{"formula": "BCa3N3", "sg": "P4/mmm", "xc": "HSE06+SOC", "intrinsic S at 600 K [uV/K]": -340}
{"formula": "AgAuCl4", "sg": "C2/c", "xc": "r²SCAN+SOC", "remark": "The undoped crystal's own electrons and holes change the coefficient by 10 μV/K or more up to 10¹⁸ per cm³ at 600 K and up to 10¹⁹ at 900 K, and the second set's often at heavier doping and lower temperature too. Those values, of which some even have their sign reversed, hang on the gap, and on giving electrons and holes the same relaxation time. r2SCAN usually makes a gap too narrow. HSE06 gives these bands a gap of 1.83 eV", "intrinsic Seebeck coefficient along the least conductive principal axis at 900 K [uV/K]": 172}
{"formula": "Ag2In2S5Zn", "sg": "Cm", "xc": "r²SCAN+SOC", "remark": "The undoped crystal's own electrons and holes change the coefficient by 10 μV/K or more up to 10¹⁸ per cm³ at 600 K and up to 10¹⁹ at 900 K, and the second set's often at heavier doping and lower temperature too. Those values, of which some even have their sign reversed, hang on the gap, and on giving electrons and holes the same relaxation time. r2SCAN usually makes a gap too narrow. HSE06 gives these bands a gap of 1.25 eV", "Seebeck coefficient along the maximum-conductivity direction at zero doping and T = 300 K [uV/K]": -285, "thermopower S at room temperature (undoped, direction of second-highest electrical conductivity) [uV/K]": -902}
{"formula": "Cu2S2SeZr", "sg": "C2/m", "xc": "r²SCAN+SOC", "remark": "The undoped crystal's own electrons and holes change the coefficient by 10 μV/K or more up to 10¹⁸ per cm³ at 600 K and up to 10¹⁹ at 900 K, and the second set's often at heavier doping and lower temperature too. Those values hang on the gap, and on giving electrons and holes the same relaxation time. r2SCAN usually makes a gap too narrow. HSE06 gives these bands a gap of 1.23 eV", "intrinsic S at room temperature [uV/K]": 134, "intrinsic S at 600 K [uV/K]": -26, "intrinsic S at 900 K [uV/K]": -60}
{"formula": "BiInS3", "sg": "P21/m", "xc": "r²SCAN+SOC", "remark": "The undoped crystal's own electrons and holes change the coefficient by 10 μV/K or more up to 10¹⁸ per cm³ at 900 K, and the second set's often at heavier doping and lower temperature too. Those values hang on the gap, and on giving electrons and holes the same relaxation time. r2SCAN usually makes a gap too narrow. HSE06 gives these bands a gap of 1.39 eV", "intrinsic Seebeck coefficient along the least conductive principal axis at 600 K [uV/K]": -38}
{"formula": "AsNSr4Te", "sg": "Cmcm", "xc": "r²SCAN+SOC", "remark": "The undoped crystal's own electrons and holes change the coefficient by 10 μV/K or more up to 10¹⁹ per cm³ at 900 K, and the second set's often at heavier doping and lower temperature too. Those values hang on the gap, and on giving electrons and holes the same relaxation time. r2SCAN usually makes a gap too narrow. HSE06 gives these bands a gap of 1.13 eV", "intrinsic S at room temperature [uV/K]": -298}
{"formula": "LaNb7O12", "sg": "P2_1/c", "xc": "r²SCAN+SOC", "remark": "The undoped crystal's own electrons and holes change the coefficient by 10 μV/K or more up to 10¹⁹ per cm³ at 600 K and up to 10²⁰ at 900 K, and the second set's often at heavier doping and lower temperature too. Those values hang on the gap, and on giving electrons and holes the same relaxation time. r2SCAN usually makes a gap too narrow", "intrinsic S at 600 K [uV/K]": 19}
{"formula": "ordered BaTe0.5Se1.5", "sg": "Immm", "xc": "r²SCAN+SOC", "remark": "The undoped crystal's own electrons and holes change the coefficient by 10 μV/K or more up to 10²¹ per cm³ at 300 K, up to 10²¹ at 600 K and up to 10²¹ at 900 K, and the second set's often at heavier doping and lower temperature too. Those values, of which some even have their sign reversed, hang on the overlap, and on giving electrons and holes the same relaxation time. r2SCAN can close a real gap. HSE06 gives these bands no gap", "intrinsic b-axis thermopower at room temperature [uV/K]": -2}
{"formula": "GaTe", "sg": "R3m", "xc": "HSE06+SOC", "intrinsic S at 600 K [uV/K]": -63}
{"formula": "AgMnO4", "sg": "P2_1/c", "xc": "r²SCAN+SOC", "remark": "The undoped crystal's own electrons and holes change the coefficient by 10 μV/K or more up to 10¹⁸ per cm³ at 600 K and up to 10²⁰ at 900 K, and the second set's often at heavier doping and lower temperature too. Those values hang on the gap, and on giving electrons and holes the same relaxation time. r2SCAN usually makes a gap too narrow. HSE06 gives these bands a gap of 1.41 eV", "intrinsic S at room temperature [uV/K]": 290}
{"formula": "Ba2Bi2Mg", "sg": "Cmc2_1", "xc": "r²SCAN+SOC", "remark": "The undoped crystal's own electrons and holes change the coefficient by 10 μV/K or more up to 10¹⁸ per cm³ at 600 K and up to 10¹⁹ at 900 K, and the second set's often at heavier doping and lower temperature too. Those values hang on the gap, and on giving electrons and holes the same relaxation time. r2SCAN usually makes a gap too narrow. HSE06 gives these bands a gap of 0.47 eV", "undoped thermopower at room temperature with ∇T along a [uV/K]": -43}
{"formula": "BaLa2N4Ti", "sg": "Cmcm", "xc": "HSE06+SOC", "intrinsic S at 900 K [uV/K]": -921}
{"formula": "AsBi3S6", "sg": "P2_1/m", "xc": "r²SCAN+SOC", "remark": "The undoped crystal's own electrons and holes change the coefficient by 10 μV/K or more up to 10¹⁸ per cm³ at 600 K and up to 10²⁰ at 900 K, and the second set's often at heavier doping and lower temperature too. Those values, of which some even have their sign reversed, hang on the gap, and on giving electrons and holes the same relaxation time. r2SCAN usually makes a gap too narrow. HSE06 gives these bands a gap of 0.95 eV", "intrinsic Seebeck coefficient along the least conductive principal axis at room temperature [uV/K]": -20}
{"formula": "BiCl2CuS", "sg": "Cmcm", "xc": "HSE06+SOC", "intrinsic c-axis thermopower at 600 K [uV/K]": 188}
{"formula": "BaCuLaSe3", "sg": "Cmcm", "xc": "r²SCAN+SOC", "intrinsic S at 600 K [uV/K]": -536}
{"formula": "LaPdScTe3", "sg": "P2_1/m", "xc": "r²SCAN+SOC", "remark": "The undoped crystal's own electrons and holes change the coefficient by 10 μV/K or more up to 10²⁰ per cm³ at 300 K, up to 10²⁰ at 600 K and up to 10²⁰ at 900 K, and the second set's often at heavier doping and lower temperature too. Those values, of which some even have their sign reversed, hang on the overlap, and on giving electrons and holes the same relaxation time. r2SCAN can close a real gap", "intrinsic S at room temperature [uV/K]": -2}
{"formula": "BiInTe", "sg": "Pnma", "xc": "r²SCAN+SOC", "remark": "The undoped crystal's own electrons and holes change the coefficient by 10 μV/K or more up to 10¹⁹ per cm³ at 600 K and up to 10²⁰ at 900 K, and the second set's often at heavier doping and lower temperature too. Those values, of which some even have their sign reversed, hang on the gap, and on giving electrons and holes the same relaxation time. r2SCAN usually makes a gap too narrow. HSE06 gives these bands a gap of 0.37 eV", "intrinsic b-axis thermopower at 900 K [uV/K]": 4}
{"formula": "AlTe", "sg": "P63/mmc", "xc": "HSE06+SOC", "intrinsic c-axis thermopower at 900 K [uV/K]": 458}
{"formula": "CuGe4Hf2", "sg": "Cmcm", "xc": "r²SCAN+SOC", "remark": "The undoped crystal's own electrons and holes change the coefficient by 10 μV/K or more up to 10²¹ per cm³ at 300 K, up to 10²¹ at 600 K and up to 10²¹ at 900 K, and the second set's often at heavier doping and lower temperature too. Those values hang on the overlap, and on giving electrons and holes the same relaxation time", "intrinsic b-axis thermopower at room temperature [uV/K]": 3, "intrinsic b-axis thermopower at 600 K [uV/K]": 7, "intrinsic b-axis thermopower at 900 K [uV/K]": 16}
{"formula": "BaLaAuS3", "sg": "Cmcm", "xc": "r²SCAN+SOC", "undoped thermopower at 900 K with ∇T along a [uV/K]": -579, "intrinsic b-axis thermopower at 900 K [uV/K]": -450, "intrinsic c-axis thermopower at 900 K [uV/K]": -315}
{"formula": "Ba8Bi4OF2", "sg": "I4/mmm", "xc": "HSE06+SOC", "intrinsic c-axis thermopower at room temperature [uV/K]": 710}
{"formula": "BiCaO3", "sg": "P2_1/c", "xc": "r²SCAN+SOC", "remark": "The undoped crystal's own electrons and holes change the coefficient by 10 μV/K or more up to 10¹⁹ per cm³ at 900 K, and the second set's often at heavier doping and lower temperature too. Those values hang on the gap, and on giving electrons and holes the same relaxation time. r2SCAN usually makes a gap too narrow. HSE06 gives these bands a gap of 1.44 eV", "Seebeck coefficient along the maximum-conductivity direction at zero doping and T = 600 K [uV/K]": -26}
{"formula": "YCuS2", "sg": "P212121", "xc": "r²SCAN+SOC", "remark": "The undoped crystal's own electrons and holes change the coefficient by 10 μV/K or more up to 10¹⁸ per cm³ at 900 K, and the second set's often at heavier doping and lower temperature too. Those values hang on the gap, and on giving electrons and holes the same relaxation time. r2SCAN usually makes a gap too narrow. HSE06 gives these bands a gap of 2.10 eV", "intrinsic S at 600 K [uV/K]": -557}
{"formula": "AsBi3S3", "sg": "P2_1/m", "xc": "HSE06+SOC", "intrinsic S at 900 K [uV/K]": 12}
{"formula": "AsBa2MgP", "sg": "Cmc2_1", "xc": "HSE06+SOC", "intrinsic S at 600 K [uV/K]": -349}
{"formula": "NSSn", "sg": "P2_1/c", "xc": "r²SCAN+SOC", "thermopower S at 900 K (undoped, direction of second-highest electrical conductivity) [uV/K]": -20}
{"formula": "AgAl5Te8", "sg": "P-42m", "xc": "r²SCAN+SOC", "remark": "The undoped crystal's own electrons and holes change the coefficient by 10 μV/K or more up to 10¹⁸ per cm³ at 900 K, and the second set's often at heavier doping and lower temperature too. Those values hang on the gap, and on giving electrons and holes the same relaxation time. r2SCAN usually makes a gap too narrow. HSE06 gives these bands a gap of 1.63 eV", "intrinsic S at 600 K [uV/K]": -269}
{"formula": "beta-HgS", "xc": "HSE06+SOC", "intrinsic S at room temperature [uV/K]": -481, "intrinsic S at 600 K [uV/K]": -217, "intrinsic S at 900 K [uV/K]": -137}
{"formula": "CaSb2SrZn", "sg": "Cmc2_1", "xc": "HSE06+SOC", "intrinsic S at room temperature [uV/K]": -15}
{"formula": "Cr2MoSi6", "sg": "C222", "xc": "HSE06+SOC", "undoped thermopower at 600 K with ∇T along a [uV/K]": -159, "undoped thermopower at 900 K with ∇T along a [uV/K]": -93, "intrinsic b-axis thermopower at 600 K [uV/K]": -114, "intrinsic b-axis thermopower at 900 K [uV/K]": -4, "intrinsic c-axis thermopower at 600 K [uV/K]": 685, "intrinsic c-axis thermopower at 900 K [uV/K]": 588}
{"formula": "CdO", "sg": "R3m", "xc": "HSE06+SOC", "intrinsic S at 600 K [uV/K]": -720, "intrinsic S at 900 K [uV/K]": -474}
{"formula": "CuIn2PSe2", "sg": "I-4m2", "xc": "HSE06+SOC", "intrinsic S at 600 K [uV/K]": -489, "intrinsic S at 900 K [uV/K]": -319}